Computed values

1. (001)-oriented Al4Ni3 surface [C2/m], 12.4 Å slab: DFT-PBEsol D(E) averaged from about 0.2 eV below to about 0.2 eV above EF 0.529 states/eV per atom
2. RhSi3Th [I4mm]: r2SCAN+SOC D(E) averaged from about 0.2 eV below to about 0.2 eV above EF 0.311 states/eV per atom
3. (110)-oriented B2 cobalt aluminide surface, 10.1 Å slab: WC D(E) averaged from about 0.2 eV below to about 0.2 eV above EF 0.593 states/eV per atom
4. Ga3AsSb2 [P3m1]: DFT-PBEsol (remark: doubtful) D(E) averaged from about 0.2 eV below to about 0.2 eV above EF 0.034 states/eV per atom
5. β-diniobium nitride [P-31m]: DFT-PBEsol D(E) averaged from about 0.2 eV below to about 0.2 eV above EF 0.388 states/eV per atom
6. (100)-oriented AlB4Mg surface [Immm], 7.6 Å slab: DFT (LDA) D(E) averaged from about 0.2 eV below to about 0.2 eV above EF 0.283 states/eV per atom
7. Al2CuIr, film, in (110) orientation,, thickness t ≈ 8 Å: rSCAN D(E) averaged from about 0.2 eV below to about 0.2 eV above EF 0.396 states/eV per atom
8. MnNb2 [P-3m1]: DFT-PBE D(E) averaged from about 0.2 eV below to about 0.2 eV above EF 0.788 states/eV per atom, mean Fermi velocity ⟨vF⟩ 4.660 10⁵ m/s, polycrystalline shear modulus in the Voigt-Reuss-Hill approximation 64.52 GPa, Young's modulus (Voigt–Reuss–Hill average) 173.9 GPa, C11 277.3 GPa, C12 153.7 GPa
9. (001)-oriented C3Ta2Zr surface [Immm], 14.5 Å slab: vdW-DF-cx D(E) averaged from about 0.2 eV below to about 0.2 eV above EF 0.301 states/eV per atom
10. Ti5C2N3 [C2/m]: DFT-PBE D(E) averaged from about 0.2 eV below to about 0.2 eV above EF 0.354 states/eV per atom
11. AsGaNi2 [Pmn2_1]: DFT-PBEsol D(E) averaged from about 0.2 eV below to about 0.2 eV above EF 0.391 states/eV per atom
12. (100)-oriented Al2Cu surface [C2/m], 15.9 Å slab: DFT-PBEsol D(E) averaged from about 0.2 eV below to about 0.2 eV above EF 0.387 states/eV per atom
13. (001)-oriented Co3Fe2 surface [I4/mmm], 21.3 Å slab: DFT-PBE D(E) averaged from about 0.2 eV below to about 0.2 eV above EF 0.676 states/eV per atom, spin polarization near the Fermi level -57.01 %, largest single-site spin moment (m_max) 2.709 μB
14. (11-20)-oriented C4HfNb2V surface [R3m], 4.7 Å slab: DFT-PBEsol D(E) averaged from about 0.2 eV below to about 0.2 eV above EF 0.563 states/eV per atom
15. (100)-oriented NNbTa surface [P4/nmm], 6.2 Å slab: DFT (LDA) D(E) averaged from about 0.2 eV below to about 0.2 eV above EF 0.803 states/eV per atom
16. (010)-oriented GeNi2Si surface [Pmc2_1], 5.8 Å slab: RPBE D(E) averaged from about 0.2 eV below to about 0.2 eV above EF 0.648 states/eV per atom
17. ZrTiGe2 [R-3m]: DFT-PBE D(E) averaged from about 0.2 eV below to about 0.2 eV above EF 0.272 states/eV per atom, mean Fermi velocity ⟨vF⟩ 3.694 10⁵ m/s
18. BiTaS4 [Cm], sheet, 1 layer: DFT (r2SCAN) D(E) averaged from about 0.2 eV below to about 0.2 eV above EF 0.199 states/eV per atom
19. (100)-oriented AlCu surface [C2/m], 8.6 Å slab: DFT-PBE D(E) averaged from about 0.2 eV below to about 0.2 eV above EF 0.301 states/eV per atom
20. (010)-oriented Ge3Pd2Pt4 surface [Amm2], 17.3 Å slab: DFT-PBE (remark: doubtful: the k-mesh, or the interpolation on it, may be too coarse) D(E) averaged from about 0.2 eV below to about 0.2 eV above EF 0.279 states/eV per atom
21. NiO (nickel(II) oxide) [Fm-3m], (001) surface plane, 6.1 Å slab: PBEsol+U (remark: doubtful) D(E) averaged from about 0.2 eV below to about 0.2 eV above EF 0.698 states/eV per atom
22. S6Ta2W [Cm]: vdW-DF-cx D(E) averaged from about 0.2 eV below to about 0.2 eV above EF 0.538 states/eV per atom
23. (110)-oriented Al4Pt surface [I4/m], 8.8 Å slab: DFT-PBE D(E) averaged from about 0.2 eV below to about 0.2 eV above EF 0.395 states/eV per atom
24. AgAs2 [Pnnm], (001) surface, 4.5 Å film: DFT-PBEsol D(E) averaged from about 0.2 eV below to about 0.2 eV above EF 0.548 states/eV per atom